Computed values

Compound & Space group & Case & Theory & Remark & Result \\
\hline
Hf5Zr3S4 & Cm & - & r²SCAN & - & volume 19.7 Å³ per atom \\
orthorhombic Mn$_{5}$Ge & #65 & - & MACE-MPA-0 (machine-learned potential) & doubtful: it relaxed to a cell whose proportions differ from the given one's by over 8% & volume 11.5 Å³ per atom \\
CdZnS2 & Pmc21 & (010) surface, 6.9 Å film & GW (G0W0@PBEsol) & - & calculated smallest direct gap 3.620 eV \\
rhombohedral CoRh$_{3}$Te$_{4}$Br$_{4}$ & #160 & - & HSE06 & - & calculated band gap 1.49 eV \\
hexagonal AmCl$_{3}$ (americium trichloride) & #176 & neutral interstitial Li (Li$_{i}$), 24-atom cell, from the pure elements & PBEsol & doubtful & formation energy -2.93 eV \\
tetragonal Au$_{2}$Cu$_{2}$Sn & #127 & (100) surface, 6.9 Å film & LDA & doubtful: it includes the strain energy of another functional's geometry & surface energy 1.35 J/m² \\
tetragonal Ca$_{2}$Pt$_{4}$ZnSn$_{3}$ & #115 & neutral Pt interstitial (Pt$_{i}$), 30-atom cell & PBEsol & - & density of states within about 0.4 eV of the Fermi level 0.466 states/eV per atom \\
SrNi2Al9 & P6/mmm & neutral Al vacancy (10-fold site), 24-atom cell, from the pure elements & r²SCAN & - & formation energy 1.02 eV \\
zinc-blende cadmium(II) telluride & - & Ta substitutional on Cd (TaCd), 1 in 16 & r2SCAN+D3(BJ)-ATM & doubtful: the moment doesn't fit the electron count, so bands are partly filled on this k-mesh & net spin moment of the cell 2.75 μB; largest spin moment on one atom 1.548 μB \\
AgCuAl2S4 & I-42m & Ge substituting for Al, 1 in 8 & LDA & doubtful & net spin moment of the cell 0.031 μB; largest spin moment on one atom 0.007 μB \\
Ce2NiGa10 & I4/mmm & neutral Ni-on-Ga antisite (site 1 of 4), 26-atom cell & PBEsol & - & mean outward shift of the defect site's first shell of neighbours -0.155 Å; largest shift of a host atom 0.159 Å \\
triclinic Ta$_{2}$Ru$_{5}$Al$_{3}$ & #2 & Si substitutional on Al (SiAl) (site 1 of 2), 1 in 9 & mBEEF & doubtful: it includes the strain energy of another functional's geometry & substitution energy 0.21 eV \\
Au$_{2}$Cu$_{8}$Si & - & slab model of the (100) surface, about 13 Å thick (on the ordered crystal's own axes), with Pt for the outermost Au & GAM & - & work function 4.65 eV \\
monoclinic Ca$_{3}$Pt$_{2}$Ga$_{9}$ & #12 & neutral Ca vacancy (VCa) (12-fold site), 28-atom cell & optPBE-vdW & - & density of states within about 0.4 eV of the Fermi level 0.339 states/eV per atom \\
rhombohedral PtNi$_{3}$ & #166 & (10$\bar{1}$0) surface, 6.0 Å film & r²SCAN & - & density of states within about 0.2 eV of the Fermi level 0.886 states/eV per atom; spin polarisation near the Fermi level -61.69 %; largest spin moment on one atom 1.079 μB \\
monoclinic NiSiO$_{3}$ (nickel metasilicate) & #15 & (001) surface, 9.7 Å film & r2SCAN+rVV10 & doubtful: the cells may differ in a second way, such as a distortion that only some of them made, so their differences needn't come from the stated change & ionization potential 6.48 eV \\
tetragonal PtSe & #84 & - & r²SCAN & - & lattice constant a 6.761 Å; lattice constant c 6.952 Å \\
LaYRuCu & F-43m & (110) surface, 7.3 Å film & r²SCAN & - & density of states within about 0.2 eV of the Fermi level 0.702 states/eV per atom \\
tetragonal RhPd$_{2}$Cu$_{5}$ & #139 & - & LDA & - & density of states within about 0.2 eV of the Fermi level 0.897 states/eV per atom \\
hexagonal Hf$_{4}$CuGaC$_{2}$ & #187 & Zn substitutional on Cu (ZnCu), 1 in 4 & optB88-vdW & doubtful: it includes the strain energy of another functional's geometry & substitution energy -0.38 eV \\
orthorhombic MgScGaSe4 & P222, orthorhombic & - & PBEsol & - & mean electronic relative permittivity 6.230; long-wavelength refractive index (mean over directions) 2.496 \\
Zr2TaSi2 & P4/mbm & - & HSE06 & - & density of states within about 0.4 eV of the Fermi level 0.332 states/eV per atom \\
cubic KBaSb & #216 & (110) surface, 17.3 Å film & r²SCAN & - & surface energy 0.37 J/m² \\
monoclinic V$_{4}$Co$_{3}$Pd$_{3}$ & #6 & - & r²SCAN & - & net magnetic moment 0.55 μB per atom \\